{"formula": "GaF3(01-12) with one added GaF3 unit", "case": "ligand transfer F* + SiCl2(CH3)2 → Cl* + SiFCl(CH3)2, which hands Cl to the added Ga atom (originally bonded to 6 F), simulation cell with a 2.01 nm² cross-section parallel to the surface", "xc": "RPBE//r²SCAN+rVV10", "remark": "not checked against measurements; the product has a lower form", "ΔE_rxn from the most strongly bound state found to the separated products [eV]": 0.17}